Calculated properties

EuAgSbS3 [P2_1/c, no. 14] by PBE+U -> net magnetic moment 1.17 μB/atom
PdAu2Sn [F-43m, no. 216] by r2SCAN -> density of states within about 0.2 eV of the Fermi level 0.349 states/eV per atom, mean Fermi velocity 9.133 10⁵ m/s
ordered Hg0.5Zn0.5Se [P3m1, no. 156], -2.4% uniaxial strain along [1-100] by PBEsol -> mean transverse strain 0.798 %
LiSrGaP2 [I-4m2] by WC -> lowest optical phonon at the zone centre (negative if imaginary) 82.29 cm⁻¹